Calculated properties

SrWO4 (P4/nbm) by DFT-HSE06 → average volume per atom 14.7 Å³/atom
Lu2SnC MAX phase by DFT-r2SCAN → hyperbolic bandwidth 0.60 eV, chroma C* 6, CIELAB lightness 78, a* value 1, b* value 6, minimum plasma energy over polarizations 1.46 eV
La3NS3 (Pnma) by DFT-r2SCAN → formation energy per atom -2.34 eV atom⁻¹
Be2ThB2O7 (Pmn21) by DFT-PBEsol → formation energy per atom -2.94 eV atom⁻¹
RbCuTe (P63/mmc) by r2SCAN+rVV10 → formation energy per atom -0.68 eV atom⁻¹
Ca3CdN (Pm-3m) by DFT-r2SCAN → highest magnetic moment on any atom 0.39 μ_B, Js 0.00 T, energy change from FM to the most stable non-FM ordering -97 meV per magnetic atom
Tl4ICl3 (Im-3m) by r2SCAN+rVV10 (remark: without LO-TO splitting) → highest Γ-point phonon frequency 92 1/cm
Tl4Nb2O7 (P-3m1) by G0W0 with spin-orbit coupling → calculated energy band gap 3.87 eV
SrNiO2 (Cmcm) by DFT-r2SCAN → density 5.36 g/cm^3, cohesive energy Ec 5.08 eV atom⁻¹
Li2B (Cmcm) by r2SCAN, from the optical spectrum → ħω_p (Drude) 4.74 eV
zinc-blende AlP (F-43m) by an independent-particle absorption spectrum (r2SCAN, shifted to HSE06's gap) → ion-clamped dielectric constant within the independent-particle approximation (IPA) 7.36, zero-frequency birefringence at the independent-particle level 0.000, zero-frequency IPA refractive index n(0) 2.71, polarization anisotropy of the absorption onset 0.00 eV, calculated offset of the absorption edge above Eg 1.92 eV; vs observed: electronic permittivity 7.54, refractive index 3 (zincblende, 298 K)
LiCu2Zn3 (P-3m1) by PBEsol, quasi-harmonic to first order → direction-averaged linear CTE at room temperature from PBEsol 20.5 ppm/K, average Grüneisen parameter at room temperature (PBEsol) 2.01, PBEsol thermal pressure coefficient at room temperature 6.18 MPa/K
HfRu3B (Pm-3m) by DFT-r2SCAN → net magnetic moment μ 0.00 μ_B/atom
Cs2NaAlH6 (Fm-3m) by r2SCAN+rVV10 → net magnetic moment μ 0.00 μ_B/atom
KPd3B (P6/mmm) by DFT-r2SCAN → density 7.73 g/cm^3, E_compound − E_competing phases -15 meV/atom, cohesive energy Ec 4.10 eV atom⁻¹, Fermi-level density of states 0.19 per eV per atom
ZrV2O6Br2 (P-3) by DFT-r2SCAN → density 2.54 g/cm^3, cohesive energy Ec 5.67 eV atom⁻¹
stibioclaudetite (SbAsO3) by r2SCAN, on the structure from HSE06+D3, of the electrons alone, at long wavelengths → refractive index from the r2SCAN meta-GGA 2.073, Δn (r2SCAN) 0.209
NaNbSe2 (P63/mmc) by optB86b-vdW → net magnetic moment μ 0.00 μ_B/atom
Ni2MnGa (I4/mmm) by DFT-r2SCAN → highest magnetic moment on any atom 3.62 μ_B, Js 1.15 T, spin polarization ratio at the Fermi energy (absolute value) 2 %, energy change from FM to the most stable non-FM ordering 60 meV per magnetic atom; vs observed: Ni2MnGa (14M martensite): saturation magnetisation 0.603 T (nominal composition); Ni2MnGa (L2_1, Fm-3m): ordered moment 2.74 μB (for Mn, extrapolated to 0 K, polarised neutron scattering)
Ru2Al2Si (P-3m1) by DFT-r2SCAN → formation energy per atom -0.53 eV atom⁻¹
RbAuBr3 (C2/m) by r2SCAN+rVV10 with independent particles and HSE06's gap → ion-clamped dielectric constant within the independent-particle approximation (IPA) 9.19, polarization anisotropy of the absorption onset 0.81 eV
La2WO6 (P2/c) by DFT-r2SCAN (remark: without LO-TO splitting) → highest Γ-point phonon frequency 810 1/cm
LaBr4O2(ClO2) (P-1) by DFT-HSE06 → calculated energy band gap 2.41 eV
Zr2SI2 (P-3m1) by DFT-PBE → average volume per atom 29.1 Å³/atom
La2Pt2I (P63/mmc) by r2SCAN+rVV10 → formation energy per atom -1.20 eV atom⁻¹
XeCl2 (P42/mnm) by r2SCAN+D3 → average volume per atom 48.5 Å³/atom
LaVGe3 (P63/mmc) by r2SCAN+rVV10 → average volume per atom 19.5 Å³/atom
CaNi2Ge2 (I4/mmm) by DFT-PBEsol → lowest principal resistivity ρ_min at room temperature (phonon scattering only) 15.67 μΩ·cm, electrical resistivity anisotropy ratio (max/min) 1.19, phonon-limited electrical resistivity at 77 K from the Ziman formula 3.16 μΩ·cm, temperature coefficient of resistivity (TCR) due to electron-phonon scattering at room temperature 0.356 % per K, Drude transport lifetime τtr at room temperature 9.9 fs, ħω_p (PBEsol) 5.30 eV
Na2Be3Al2F14 (P21/m) by r2SCAN+rVV10 → density 2.32 g/cm^3, E_compound − E_competing phases 23 meV/atom, cohesive energy Ec 5.18 eV atom⁻¹
LuAuGe (P63mc) by DFT-PBEsol → lowest principal resistivity ρ_min at room temperature (phonon scattering only) 55.93 μΩ·cm, electrical resistivity anisotropy ratio (max/min) 2.33, phonon-limited electrical resistivity at 77 K from the Ziman formula 14.23 μΩ·cm, temperature coefficient of resistivity (TCR) due to electron-phonon scattering at room temperature 0.35 % per K, Drude transport lifetime τtr at room temperature 24.8 fs, ħω_p (PBEsol) 1.69 eV
Pb(OH)2 (C2/c) by r2SCAN+rVV10 → net magnetic moment μ 0.00 μ_B/atom
ThOsPO (P4/nmm) by PBEsol, at 300 K with vibrations → V(300 K) from PBEsol including phonons 16.04 Å³/atom